Simulation summary

Task: estimate the r2SCAN meta-GGA result for Mg6Pd5Sb (Immm).
Answer: width of the hyperbolic frequency range 0.00 eV and average imaginary part of the interband relative permittivity (800–2500 nm) 43

Task: estimate the HSE06 hybrid DFT result for ordered KMgSb0.5As0.5 (P4mm).
Answer: calculated smallest valence-to-conduction band separation at the same k-point 1.79 eV, calculated band gap including spin-orbit coupling 1.60 eV and calculated minimum vertical band gap in the presence of SOC 1.63 eV

Q: What does r2SCAN meta-GGA give for MgAg6Al2 (P42/mnm)?
A: The Re εr at 633 nm wavelength is -11 and the ε2 at 633 nm is 17.

Q: What does r2SCAN meta-GGA give for ordered ScMg0.5Zn1.5 (P-3m1)?
A: The unsigned quadrupole coupling constant (QCC) of Mg is 2.98 MHz and the highest-frequency Mg NQR line is 0.895 MHz.

Q: What does r2SCAN meta-GGA give for SrMg7Zn5 (Imm2)?
A: The Re εr at 633 nm wavelength is -25 and the ε2 at 633 nm is 21.

Q: What does r²SCAN+U give for TiMoF6 (C2/m)?
A: The average Bader volume of Ti is 8.0 Å3, the average Bader volume of Mo is 12.9 Å3 and the average Bader volume of F is 15.7 Å3.

Q: What does r²SCAN+rVV10 give for Cs2SnI4Br2 (C2/m)?
A: The b-axis hole effective mass is 0.60 mₑ, the hole mass parallel to the c-axis is 0.67 mₑ and the mh* normal to the bc plane is 48 mₑ.

Task: estimate the r2SCAN meta-GGA result for Fe2Ni9Sn (P4/mmm).
Answer: total DOS at the Fermi energy calculated with SOC 0.56 per eV per atom

Q: What does r2SCAN meta-GGA give for La3ZnAl3Ge2 (P-62m)?
A: The interband contribution to ε2 at 3 eV is 18 and the interband contribution to ε2 at 5 eV is 7.0.

Task: estimate the r²SCAN+rVV10 shifted to the HSE06 gap result for Na3Ce2ZrSe6 (C2/m).
Answer: calculated E_onset − Eg 0.16 eV, lowest photon energy with direct absorption coefficient α_dir ≥ 10 μm⁻¹ 1.31 eV, coefficient of direct absorption for 589 nm light 7.0 per μm and photovoltaic efficiency limit of a 0.5 μm film from direct optical transitions 15.1 %

Q: What does r²SCAN+U shifted to the HSE06 gap give for RbNa2Mn3(P2O7)2Cl (C2/c)?
A: The refractive index n (λ → ∞) is 1.64, the high-frequency dielectric constant ε∞ is 2.69, the n(589 nm) is 1.65, the optical anisotropy Δn in the long-wavelength limit is 0.029, the birefringence at 589 nm is 0.031 and the Abbe value is 62.

Task: estimate the r²SCAN+U result for KCeVWO6 (Cm).
Answer: size of the spin moment per cerium atom with spin-orbit interaction included 0.96 μ_B and size of the spin moment per vanadium atom with spin-orbit interaction included 1.91 μ_B